Ni5Al3 in Cmmm
functional: LDA
remark: doubtful: it includes the strain energy of another functional's geometry
ΔH_f: -0.59 eV atom⁻¹

Al2GeSe in I-42d, S-on-Se substitution (S_Se), 1/10 substitution
functional: PBEsol
substitutional energy: -0.30 eV

In4HgSeTe2 in P2/m, Ga substituting for Hg, 1 in 4
functional: N12
substitutional energy: 0.09 eV

ZnIn7 in Fm-3m, Mg-on-Zn substitution (Mg_Zn), 1/4 substitution
functional: MACE-MPA-0 (machine-learned potential)
substitutional energy: -0.47 eV

LaNiSb in P63/mmc, (11-20) facet, 8.7 Å thick layer
functional: HSEsol
calculated E_gap: 0.44 eV

Ti2Ni in I4/mcm, (100) surface, 11.9 Å film
functional: LDA
average DOS within approximately ±0.2 eV of the Fermi level: 1.553 states/eV per atom

NbSnSe4 in C2/m, sheet, 1 monolayer
functional: optB88-vdW
work function: 5.80 eV

Zr3C2O in C2/m
functional: r²SCAN
cell volume per atom: 12.8 Å³ per atom

Hf3S2SeTe3, neutral Se-site vacancy (V_Se) in a sheet, 36-site supercell
functional: HSE06
remark: doubtful: the k-mesh, or the interpolation on it, may be too coarse
ionization potential (IP): 4.48 eV

Cd3Se2Te in I-4m2, neutral Se self-interstitial (Se_i), 30-site supercell
functional: r2SCAN0
calculated largest spacing between adjacent energy levels near the Fermi level: 2.441 eV
calculated energy gap between occupied and unoccupied states: 2.441 eV

Ti3FeAl3Si2 in P-62m, V substituting for Ti, 5.56% V
functional: LDA
average DOS within approximately ±0.4 eV of the Fermi level: 0.768 states/eV per atom

Co2FeSi in Fm-3m, In substituting for Fe, 1 in 8
functional: r²SCAN
substitutional energy: 2.06 eV

TiPd2 in I4/mmm
functional: vdW-DF-cx
average DOS within approximately ±0.4 eV of the Fermi level: 0.656 states/eV per atom

BaZn2 in Imma, (110) facet, 10.5 Å thick layer
functional: HSE06
remark: doubtful: it includes the strain energy of another functional's geometry
surface formation energy: 0.57 J m⁻²

orthorhombic perovskite YGaO3
functional: HSE06
calculated largest spacing between adjacent energy levels near the Fermi level: 5.833 eV
calculated energy gap between occupied and unoccupied states: 5.833 eV

hexagonal HfB2, W-on-Hf substitution (W_Hf), 1/8 substitution
functional: PET-MAD-S 1.6 (machine-learned potential)
substitutional energy: 2.19 eV

In4Ga2PAs5 in Pm
functional: r²SCAN
ΔH_f: -0.40 eV atom⁻¹

La4SiAs2Se in P2/m, Bi-on-Si substitution (Bi_Si), 1/4 substitution
functional: r²SCAN
substitutional energy: -1.17 eV

chalcopyrite MgSiP2, Fe-on-Si substitution (Fe_Si), 1/10 substitution
functional: SOGGA
calculated largest spacing between adjacent energy levels near the Fermi level: 0.226 eV
calculated energy gap between occupied and unoccupied states: 0.226 eV
measured: undoped MgSiP2 (chalcopyrite, I-42d): band gap = 2.03 eV

Ag2Cu3F8 in C2/m, (110) facet, 5.1 Å thick layer
functional: PBEsol
net magnetic moment μ: 0.23 μ_B/atom

CaAg2SnS4 in I-42m, (100) facet, 12.2 Å thick layer
functional: r²SCAN
EA: 4.03 eV

Y2Pt3AlSi4 in P-4m2, neutral Pt-on-Y antisite defect (Pt_Y), 30-atom host supercell, chemical potentials taken from the elemental phases
functional: r2SCAN-L
remark: doubtful: it includes the strain energy of another functional's geometry
ΔE_f: 3.11 eV

K3Cu3As2 in R-3m
functional: r²SCAN
unit-cell edge length a: 5.742 Å
unit cell dimension c: 20.53 Å

BaPb2SrO4 in Cmmm
functional: PBEsol
remark: doubtful
harmonic mean of the directional hole effective masses: 0.120 m_0

Mg5Au3 in I4/mcm, (100) facet, 10.6 Å thick layer
functional: HSE06
work function: 3.92 eV

Mg2Zn3S4Se in I-4m2, (100) facet, 3.9 Å thick layer
functional: PBEsol
ionization potential (IP): 6.11 eV

ZrTaW2C4 in P21/m, (100) facet, 11.9 Å thick layer
functional: r²SCAN
average DOS within approximately ±0.2 eV of the Fermi level: 0.423 states/eV per atom

HfSeTe in C2/m, sheet, 2 layers thick
functional: r2SCAN+D3(BJ)
calculated E_gap: 0.20 eV

La2AuAl7 in P4mm, Pb-on-Al substitution (Pb_Al) (site 2 of 5), 1/28 substitution
functional: HSEsol
average DOS within approximately ±0.4 eV of the Fermi level: 0.331 states/eV per atom

2H-YCuO2 in P63/mmc
functional: HSE06
ΔH_f: -2.54 eV atom⁻¹

Ti6InSb2 in P-62m
functional: MACE-MPA-0 (machine-learned potential)
ΔH_f: -0.26 eV atom⁻¹

In3Ga3STe5 in Cm, sheet, 1 monolayer
functional: rVV10
harmonic mean of the directional hole effective masses: 0.414 m_0